crystal & space group & system & theory & remark & result \\
\hline
amorphous InGaZnO$_{4}$ cooled from the melt at 270 K/ps & - & Zn atom (bonded to 4 O; 3.79 Å from the defect) at an O vacancy holding two H (charge +2; as one H on metal and a hydroxyl; the missing O was bonded to 2 In and 2 Ga; nearest metals Ga at 1.8 Å, In at 2.0 Å, Ga at 2.4 Å, In at 2.6 Å and In at 3.7 Å) & HSE06 on r2SCAN geometries & such values missed their lab check; a learned potential made the glass & electric quadrupole interaction constant C_Q(⁶⁷Zn) 18.0 MHz \\
reaction Ti(N(CH3)2)3Cp(g) + 13/2 [AlH(CH3)2]2(g) → Al3Ti(s) + Al(CH3)2Cp(g) + 9 Al(CH3)3(g) + 3 HCN(g) + 19/2 H2(g) & - & - & CCSD(T) with measured sublimation enthalpies and rev-vdW-DF2's formation energy of the solid & - & ΔH$_{r}$ at 298 K 8.80 eV \\
ZB GaN containing 12.5% calcium and 12.5% titanium (cation basis) & - & no applied stress, one SQS realization with cell contents Ga$_{36}$Ca$_{6}$Ti$_{6}$N$_{48}$ & r2SCAN+rVV10 & not checked against measurements & unit-cell parameter a 4.592 Å \\
Ge–O scission in SiGe oxide by F⁻(aq) (cluster model: GeF$_{3}$-OSiH$_{3}$) & - & with 3 extra explicit water molecules and 1 M etchant, via an associative route & LC-ωPBE-D3(BJ)/SMD//B3LYP-D4 & this method missed its lab check & ΔG(isolated reactants → Ge–O cleavage TS4) at 25 °C -31.9 kJ/mol; product-complex free energy at 25 °C, referenced to the free reactants -57.9 kJ/mol \\
amorphous indium gallium oxide (In:Ga = 1:2 in atomic ratio) with interstitial oxygen & - & O_a–O_b peroxo species when q = 0, r(O_a–Ga) = 1.97, 1.99 Å, r(O_b–Ga) = 2.13 Å, r(O_b–In) = 2.23 Å & r²SCAN & a learned potential made the glass; not checked against measurements, and a related check on crystals missed; a single hole may be bound too weakly; one site in one model & effective correlation energy U -0.54 eV \\
SiO2 on the polar faces of 4H-SiC & - & Si atom (bonded to 3 O at 1.61 to 1.62 Å and 1 C at 1.88 Å; 1.2 Å into the amorphous SiO2 from the interface at the C face (000-1) of 4H-SiC) in a stack & r2SCAN ΔSCF on HSE06 geometries & atoms' shifts narrowly missed their lab check; one small model of the interface; the frozen core made Si's shifts 12% too large in test molecules; includes this model's interface dipole & silicon 2p binding energy minus its average over the interior of the 4H-SiC 1.78 eV \\
the aqueous cleavage of the Si-O bond of SiF2-O in the ring SiF2O(SiH2O)4 (a cluster model of SiO2) by acid hydrolysis with H3O⁺ & - & 3 further explicit waters, etchant at 1 mol/L, associative path & ωB97M-V/SMD//B3LYP-D4 & this method missed its lab check; the change with temperature is unreliable; probably too high, as the hydronium must stay beside the bond & activation free energy at 80 °C (largest rise from the reactants or any earlier minimum) 89.8 kJ/mol; log10 of the reaction rate per bond in 1/s from the Eyring equation at 80 °C with 1 M etchant -0.4; activation free energy at 160 °C (largest rise from the reactants or any earlier minimum) 107.1 kJ/mol; log10 of the reaction rate per bond in 1/s from the Eyring equation at 160 °C with 1 M etchant 0.0 \\
W_4 cluster on 1L-MoS$_{2}$ & - & lowest-energy isomer identified, without surface reaction & rev-vdW-DF2 & the same calculation in r2SCAN+rVV10 missed its lab check; rests on an intact structure that is metastable against reacting with the surface & −E$_{form}$ per atom of the adsorbed cluster, relative to isolated adatoms (positive = stable) 3.01 eV; binding energy of one atom to the rest of the adsorbed cluster, relative to an isolated adatom (positive if bound) 5.27 eV; energy per atom above the bulk-metal reference 3.43 eV; average binding energy per atom of the supported cluster, free-atom reference (positive = bound) 5.30 eV \\
W(CH3)Br4(a) → WBr4(a) + CH3(a) on the tungsten (110) surface & - & - & harmonic transition-state theory on rev-vdW-DF2 & this method missed its lab check on barriers; the saddle has no imaginary mode on a rigid slab; a reactant or product has no intact minimum; further bonds break past the saddle & log10(k$_{rev}$/s⁻¹) at 300 °C, per site at unit coverages 4.2 \\
zinc- and silicon-codoped wurtzite GaN, with 16.7% and 16.7% of cation sites occupied, respectively & - & (0001) layer biaxially strained by +2%, one quasi-random Ga$_{32}$Zn$_{8}$Si$_{8}$N$_{48}$ structure, one polar domain & r²SCAN & the same calculation in r2SCAN+rVV10 missed its lab check & effective piezoelectric coefficient d$_{33}$,f of a clamped film along the film normal 2.67 pm/V \\
CaMgPb & Pnma & r2SCAN structure, axes b < a < c & LAK & its Fermi surface is small, so slight doping could change this greatly & average carrier speed at the Fermi level 3.26 ×10⁵ m/s \\
4H-SiC(0001), with one OH on each top Si atom & - & etch step (*C)3Si(OH) + HF(g) + HF(g) → (*C)3SiF + HF(g) + H2O(g) (HF replacing OH, with a second HF as the proton's relay), simulation cell with a 0.98 nm² cross-section parallel to the surface & transition-state theory on ωB97M-V//r2SCAN+rVV10 with a CCSD(T) cluster correction & r2SCAN+rVV10 missed its lab check on barriers; on the hexagonally stacked one of this polytype's two terraces & log10 k (k in s⁻¹) at 25 °C, starting from the adsorbed state -24.4; log10 k (k in s⁻¹) at 250 °C, starting from the adsorbed state -9.1; log10 k (k in s⁻¹) at 600 °C, starting from the adsorbed state -1.1 \\
aqueous equilibrium [TaO(OH)3(H2O)2] + H3P2O7⁻ + H⁺ ⇌ [Ta(H2P2O7)(OH)3(H2O)] + 2 H2O & - & ligand, in any protonation state: pyrophosphate & ωB97M-V/SMD//B3LYP-D4 with no outer waters and a literature proton hydration energy & not checked against measurements, and ωB97M-V/SMD's mean absolute error on binding constants is 8.1 log units & log K$_{eq}$ at 25 °C 14.6; standard Gibbs free energy change for the reaction at 25 °C -83.1 kJ/mol \\
the gas-phase dissociative ionization e⁻ + BMe(PH3) → B(PH3)⁺ + CH3 + 2 e⁻ & - & - & B2GP-PLYP-D3(BJ)//ωB97X-D3(BJ) & not checked against measurements; a ground state's spin is unsure & 0 K thermochemical limit for the reaction 10.46 eV \\
unmodified cobalt (0001) & - & ordered monolayer of the amine C8H19N (R-NH2 → RNH2*, R = octyl), areal density 4.76 nm⁻², 1-molecule supercell & optB88-vdW on rev-vdW-DF2 geometries & not checked against measurements; noisy by about 0.05 eV & bare-surface work function Φ$_{0}$ 5.23 eV \\
Ru(0001), with a quarter layer of O in hcp hollows (2×2) & - & C atom (in C8H13Pt; bonded to H, 2 C and Pt; one of 4 alike) of the adsorbed product of the step Pt(MeCp)Me3 → Pt(MeCp)Me2* + Me*, coverage 0.99 per nm² & RPBE ΔSCF on r2SCAN+rVV10 geometries & not checked against measurements; the product may have lower forms & core-level C 1s binding-energy shift (relative to C bonded to H, 2 C and Pt in gaseous Pt(MeCp)Me3, 1.43, 1.43 and 2.33 Å from its heavy neighbours, after adding the adsorbate-free surface's work function) -0.46 eV \\
Cu & Fm-3m, No. 225 & substrate-free layer, 0.62 nm thick, parallel to the (111) plane, slab of 3 atomic layers, ordered H adlayer (9 atoms/nm²) on the top surface & PBEsol on rescaled r2SCAN geometries & not checked against measurements & surface binding energy per adsorbed H atom with respect to ½ H$_{2}$ (negative if favourable, not ZPE-corrected) -0.37 eV \\
Si$_{2}$H$_{6}$* → SiH$_{3}$SiH$_{2}$* + H* on Mo(110) precovered with 8.0 O/nm² & - & 1.12 nm² of surface per periodic cell & optB88-vdW//rev-vdW-DF2 & not checked against measurements; the layer rearranges into a higher form than its reference, and a lower one may exist; an adsorbate has partly split; an adsorbed state may be short-lived; it may split as it lands & reaction energy at infinite separation of the adsorbed species -0.28 eV \\
a-SiO$_{2}$ slab with 4.1 surface OH per nm² & - & inhibitor layer of FC6H4NH2 (bound by FC6H4NH2 + OH* → C6H5NF* + H2O), cell footprint 1.45 nm² & r2SCAN+rVV10 & this method missed its lab check on layers' densities and losses; one patch of a glass that a learned potential made; the full layer is unfavourable at 200 °C and 100 Pa; the slab has a lower form; this layer may not form & reaction energy per additional molecule on increasing the coverage from 2.8 to 3.4 nm⁻² 0.33 eV; reaction energy per additional molecule on increasing the coverage from 3.4 to 4.1 nm⁻² 0.93 eV \\
amorphous Ga$_{2}$O$_{3}$ (a-Ga$_{2}$O$_{3}$) & - & Ga atom (bonded to 5 O; to 4 O without the defect; 3.56 Å from the defect) at an O vacancy (charge +2; the missing O was bonded to 3 Ga; nearest metals Ga at 1.9 Å, Ga at 2.1 Å, Ga at 2.3 Å, Ga at 3.0 Å and Ga at 3.1 Å) & r²SCAN & not checked against measurements; a learned potential made the glass; includes a lasting rearrangement of the glass; without the cell's charged background, about 0.2 eV higher per unit of positive charge; with the core hole its sign may differ & initial-state Ga 1s core-level binding energy shift relative to the Ga average in the defect-free film 0.17 eV; defect-induced initial-state shift in the Ga 1s binding energy of the same atom 0.14 eV \\
bare (010) surface of NiSi (space group Pnma, b < a and b < c) & - & C atom (in C6H18N3Si; bonded to 3 H and N; one of 6 alike) of reacted SiH(NMe2)3 (split into C6H18N3Si (on Si) and H (on Ni)), adsorbate coverage of 0.89 per nm² & PBEsol ΔSCF on r2SCAN+rVV10 geometries & not checked against measurements; the thin slab distorts; the surface is metastable, as it has a lower form; other products may be lower; the hole is probably overscreened in this small cell & C 1s XPS chemical shift vs. gas-phase SiH[N(CH3)2]3 (C bonded to 3 H and N) after adding the surface's pre-adsorption work function -0.45 eV \\
polar orthorhombic Hf$_{0.5}$Zr$_{0.5}$O$_{2}$ (space group Pca2_1) with 3.12% of the cations replaced by Gd and 3.12% by Ta & - & 0 GPa, Hf$_{15}$Zr$_{15}$GdTaO$_{64}$ quasirandom supercell, single configuration, single domain, 1-axis on the long axis, 3-axis on the polarization vector as defined from cubic fluorite & r2SCAN+rVV10 & not checked against measurements & piezoelectric constant e$_{33}$ -1.59 C/m2; piezoelectric constant e$_{31}$ -1.75 C/m2; piezoelectric constant e$_{32}$ -1.68 C/m2; piezoelectric constant e$_{15}$ -0.26 C/m2; piezoelectric constant e$_{24}$ 0.70 C/m2 \\
unmodified iridium (111) & - & ordered monolayer of the thiol C4H10S (R-SH → RS* + ½ H2, R = butyl), areal density 5.24 nm⁻², 1-molecule supercell & BEEF-vdW on rev-vdW-DF2 geometries & this kind of calculation missed its lab check; such changes were mostly too negative & coating-induced work function change -2.16 eV \\
the gas-phase reaction As(SH)3 → As(SH)2 + SH & - & - & ωB97M(2)//PBE0-D3(BJ) & not checked against measurements & ΔH$_{diss}$(298 K) of the bond 243.3 kJ/mol \\
S substituting for Co at the coincidence interface of Si-terminated CoSi2(111) with Ti(0001) & - & 0.86 nm² of interface per solute atom, supercell with 7:12 surface cells, rotation angle 10.9°, in-plane strains in Ti of -2.2% and -2.2% & r²SCAN & not checked against measurements; an idealized interface, with no sites tried inside the Ti; the partner has distorted; the fracture surfaces are metastable; a lower, rearranged form isn't counted; the host has moments that may be an artifact; the interface was relaxed in a higher electronic state; the conductor would break within itself first & free-surface segregation energy from a substitutional site in bulk CoSi$_{2}$ (negative if bound), solute on the CoSi$_{2}$ fracture surface -2.32 eV \\
cluster of 5 Ta atoms on the bare TaC(100) surface & - & energetically preferred flat adsorption geometry & r2SCAN+rVV10 & - & smallest Ta-Ta separation within the cluster 2.61 Å; shortest bond length to surface C 2.01 Å; Q$_{Bader}$ of the cluster 1.58 e; cluster net spin magnetic moment from Hirshfeld analysis 2.1 Bohr magnetons; binding energy of the cluster to the surface, relative to the free cluster in the same frozen geometry (positive if bound) 19.94 eV \\
Hf(MeCp)2Me(OMe) adsorbed on Si(100)-(2×1), with one Cl on each dimer atom & - & molecularly adsorbed at 0.42 per nm² & r2SCAN+rVV10 & not checked against measurements; at best metastable, as a reacted form is lower in r2SCAN+rVV10 & adsorption energy (negative if bound) -0.60 eV \\
Au vacancy on Al/Au-terminated fluorite AuAl2(110) & - & unreconstructed surface & RPBE & not checked against measurements; its lowest form is Al vacancy plus Al on Au's site; may depend on the cell's size; this ideal face wouldn't be stable in equilibrium & effective formation energy for the stoichiometric composition of the bulk at 300 °C, relative to that bulk 0.97 eV \\
methyl-terminated OSG (SiCOH) with Me/Si ≈ 0.33 (Si$_{30}$C$_{10}$O$_{55}$H$_{30}$ cell) & - & reaction Si-O + NH3 → Si-NH2 + H-O of one molecule with one Si-O bond, lowest value found among bonds of this type & r2SCAN+rVV10 & barely checked against measurements; the glass is a bond-switching model; probably about 0.2 eV too low, to judge by coupled cluster on molecules & TS energy (relative to the isolated molecule and bare glass) 0.55 eV \\
gas-phase reaction Al(CH3CH(CH2)CH3)2(MeCp) → Al(CH3CH(CH2)CH3)(MeCp)(CH3) + CH3CHCH2 & - & - & r2SCAN-D4//PBE0-D3(BJ) & the same calculation in ωB97M-V missed its lab check on main-group barriers; a bond opens before this saddle, over an unknown barrier & Eyring activation enthalpy at 298 K (single step) 151.8 kJ/mol \\
fluorinated wurtzite ZnO(10-10), with 11.9 F per nm² & - & band of the antisymmetric Zn-F stretch of F bonded to two Zn (mixed with the skeletal bend at Zn bonded to two F and two O; skeletal bend at Zn bonded to four F and O; the higher in wavenumber of 2 such; 8 modes per cell), cell covering 1.3 square nanometres & rev-vdW-DF2 & not checked against measurements & integrated IR absorption intensity per cell, polarised along the surface normal 5.3 km/mol \\
Si2N2O & Cmc21 & Co on Si's site, in its lowest form at each charge & DD-r2SCAN & not checked against measurements & defect relaxation volume in charge state -2 at E$_{F}$ = E$_{VBM}$ 15.0 Å^3; trace of the relaxation volume tensor for q = -2, E$_{F}$ at the CBM -5.3 Å^3 \\